Calculated properties

| crystal | symmetry | theory | formation energy per atom [eV/atom] |
|---|---|---|---|
| CsTi(SO4)2 | P-1 | r2SCAN+U | -2.13 |
| Y2RhPd | P4/mmm | r²SCAN | -0.88 |
| C15H19NO4S | P21 | r2SCAN+rVV10 | -0.28 |
| LiFeBO3 | P1 | r2SCAN+U | -2.23 |
| Fr4H2S | I-42d | r2SCAN+rVV10 | -0.62 |
| Ta2NbPd | P4/mmm | r²SCAN | -0.12 |
| LuIn3 | Pm-3m | r²SCAN | -0.42 |
| Rh3In3Sn | R-3m | r²SCAN | -0.42 |